Computed values

vdW-DF-cx gives Co2Hf2Zn [Immm] a V/N of 15.0 Å3/atom. DFT-PBEsol predicts that Co2IrNb [Amm2] has a V/N of 12.7 Å3/atom.